## La2MgGe6 (C2/m)
r²SCAN results
average atomic basin volume of lanthanum from Bader analysis: 23.2 Å3
average atomic basin volume of magnesium from Bader analysis: 6.4 Å3
average atomic basin volume of germanium from Bader analysis: 25.2 Å3

## LiTl2AuTe2 (Ibam)
r2SCAN+rVV10 results
average atomic basin volume of lithium from Bader analysis: 3.9 Å3
average atomic basin volume of thallium from Bader analysis: 32.2 Å3
average atomic basin volume of gold from Bader analysis: 24.0 Å3
average atomic basin volume of tellurium from Bader analysis: 38.3 Å3

## Al2BePo4 (I-4, No. 82)
r2SCAN+rVV10 results
average atomic basin volume of beryllium from Bader analysis: 4.1 Å3
average atomic basin volume of aluminum from Bader analysis: 11.0 Å3
average atomic basin volume of polonium from Bader analysis: 48.5 Å3

## C10H9F3N2O (P2_1, No. 4)
r2SCAN+rVV10 results
average atomic basin volume of carbon from Bader analysis: 9.3 Å3
average atomic basin volume of hydrogen from Bader analysis: 5.6 Å3
average atomic basin volume of oxygen from Bader analysis: 15.9 Å3
average atomic basin volume of nitrogen from Bader analysis: 12.9 Å3
average atomic basin volume of fluorine from Bader analysis: 15.1 Å3

## Na2PtSe2O6 (C2/m, No. 12)
r²SCAN results
average atomic basin volume of sodium from Bader analysis: 8.6 Å3
average atomic basin volume of platinum from Bader analysis: 24.4 Å3
average atomic basin volume of selenium from Bader analysis: 17.2 Å3
average atomic basin volume of oxygen from Bader analysis: 15.3 Å3

## CuLi2NaS2 (Ibam, No. 72)
r²SCAN results
average atomic basin volume of sodium from Bader analysis: 9.2 Å3
average atomic basin volume of lithium from Bader analysis: 3.7 Å3
average atomic basin volume of copper from Bader analysis: 20.2 Å3
average atomic basin volume of sulfur from Bader analysis: 35.3 Å3

## CeTh3S8 (I4/mmm)
r²SCAN results
average atomic basin volume of cerium from Bader analysis: 18.5 Å3
average atomic basin volume of thorium from Bader analysis: 20.2 Å3
average atomic basin volume of sulfur from Bader analysis: 26.9 Å3

## Ca6N2Te3 (I4/mmm, No. 139)
r2SCAN+rVV10 results
average atomic basin volume of calcium from Bader analysis: 14.3 Å3
average atomic basin volume of nitrogen from Bader analysis: 21.9 Å3
average atomic basin volume of tellurium from Bader analysis: 50.6 Å3

## Ga3CoMg (Pnma, No. 62)
r²SCAN results
average atomic basin volume of magnesium from Bader analysis: 7.1 Å3
average atomic basin volume of cobalt from Bader analysis: 15.7 Å3
average atomic basin volume of gallium from Bader analysis: 18.9 Å3

## Ga3Pt4MnCa2 (P-4m2, No. 115)
r²SCAN results
average atomic basin volume of calcium from Bader analysis: 13.5 Å3
average atomic basin volume of manganese from Bader analysis: 13.0 Å3
average atomic basin volume of platinum from Bader analysis: 25.5 Å3
average atomic basin volume of gallium from Bader analysis: 14.8 Å3

## La2Co3As4 (P-4m2)
r²SCAN results
average atomic basin volume of lanthanum from Bader analysis: 21.0 Å3
average atomic basin volume of cobalt from Bader analysis: 13.0 Å3
average atomic basin volume of arsenic from Bader analysis: 21.5 Å3

## Zn6Pd5Mn (Immm, No. 71)
r²SCAN results
average atomic basin volume of manganese from Bader analysis: 12.1 Å3
average atomic basin volume of palladium from Bader analysis: 17.1 Å3
average atomic basin volume of zinc from Bader analysis: 11.8 Å3